DFT results

[PBEsol on HSE06 geometries] monoclinic HfO2 (P21/c), La on Hf's site next to interstitial Li, charge +2, spin 1, about C1 symmetry, nucleus: Hf with 7 O at 2.04 to 2.20 Å and 1 Li at 2.51 Å, 2.08 Å from the atom with the most spin (remark: the isotropic part lacks core polarization): Hf-177 isotropic HFCC = -9.01 MHz, ¹⁷⁷Hf anisotropic hyperfine parameter b (A∥ = a + 2b) = 0.22 MHz
[DD-PBE0 on HSE06 geometries] ordered Hf0.5Zr0.5O2 (Pc), strontium substitutional on hafnium neighboring a tantalum substitutional on hafnium (Sr_{Hf}–Ta_{Hf}), polar orthorhombic phase, Hf and Zr in alternate (001) planes, charge 0, spin 1/2, about C1 symmetry, nucleus: Hf with 7 O at 2.03 to 2.26 Å, 2.08 Å from the atom with the most spin (remark: this charge is never the stable one; the isotropic part lacks core polarization): Hf-177 isotropic HFCC = -24.4 MHz, ¹⁷⁷Hf anisotropic hyperfine parameter b (A∥ = a + 2b) = -0.81 MHz